First-principles data

- NbRh4Al5 in #123, (110) slab, 4.2 Å thick film: HISS (remark: doubtful: the k-mesh, or the interpolation on it, may be too coarse) work function 4.58 eV
- fergusonite YNbO4 in C2/c, C substituting for O (4-fold site), 1 in 16: HSE06 hybrid DFT calculated widest gap near the Fermi level 2.301 eV, calculated gap between filled and empty levels 2.301 eV, net spin moment of the cell 2 μB [expt.: undoped YNbO4 (C2/c): optical gap = 4.3 eV (luminescence excitation spectrum)]
- Co5Ga4Al in #123, (101) slab, 11.1 Å thick film: r2SCAN meta-GGA (remark: doubtful) net moment 0.20 μB per atom
- TaMoN in #129, (101) slab, 11.4 Å thick film: DFT (PBEsol) work function 4.65 eV
- Pt3AuZn2 in #123, (110) slab, 8.0 Å thick film: DFT (PBEsol) surface energy 1.76 J/m²
- Hf3PdNiAuAl3 in #143: HSE06 hybrid DFT density of states within about 0.4 eV of the Fermi level 0.390 states/eV per atom
- scheelite ScVO4, (001) slab, 7.9 Å thick film: HISS electron affinity 4.84 eV
- BaNi3Ge2 in #194: r²SCAN+SOC density of states within about 0.4 eV of the Fermi level 0.614 states/eV per atom
- fluorite-type AuIn2, In-site Ni, 1 out of 16: vdW-DF-C09 density of states within about 0.4 eV of the Fermi level 0.445 states/eV per atom
- InBPAs in #25: HSE06 hybrid DFT density of states within about 0.4 eV of the Fermi level 0.018 states/eV per atom
- SnInSbTe4 in #160, two-dimensional structure, number of layers: 2: r²SCAN+rVV10 (remark: doubtful) electron affinity 5.23 eV
- Ir in R-3m, (10-11) surface, 11.7 Å film: WC density of states within about 0.2 eV of the Fermi level 1.266 states/eV per atom
- Zr6In2N in #225, N-site O, 1 out of 4: r2SCAN meta-GGA substitution energy -1.98 eV
- Ge4SSeTe2 in #160, neutral Se-site vacancy, supercell size: 32 atoms: HSE06 hybrid DFT calculated widest gap near the Fermi level 0.260 eV, calculated gap between filled and empty levels 0.000 eV
- In2Ga3AsSb4 in #160, (11-20) slab, 6.6 Å thick film: r²SCAN+D3(BJ) ionization potential 4.89 eV
- HfTi3C2 in P63/mmc, neutral Hf-on-Ti antisite (3-fold site), 48-atom cell, from the pure elements: r2SCAN meta-GGA defect formation energy 0.15 eV
- Sc2Ge3Te6 in #8, Te-site As (site 3 of 6), 1 out of 18: HSE06 hybrid DFT density of states within about 0.4 eV of the Fermi level 0.121 states/eV per atom
- Mg2PtSn in #194: PET-MAD-S 1.6 (machine-learned potential) volume 19.5 Å³ per atom
- InGa3Al4As8 in C2: DD-RSH-CAM calculated widest gap near the Fermi level 1.645 eV, calculated gap between filled and empty levels 1.645 eV
- TiNbVIr in F-43m, (110) surface, 10.9 Å film: r²SCAN+SOC work function 4.45 eV
- KUF6 in #148, (11-20) slab, 11.5 Å thick film: DFT (PBEsol) largest spin moment on one atom 0.834 μB
- Ga7Te10 in #155: evGW0@r²SCAN calculated widest gap near the Fermi level 1.829 eV, calculated gap between filled and empty levels 1.829 eV
- defect chalcopyrite HgAl2S4, neutral antisite Hg on the S sublattice, relative to the pure elements, supercell of 35 atoms: DFT (PBEsol) defect formation energy 3.72 eV
- Ti3MoCo2 in #123, (101) slab, 8.6 Å thick film: r²SCAN+rVV10 density of states within about 0.2 eV of the Fermi level 1.000 states/eV per atom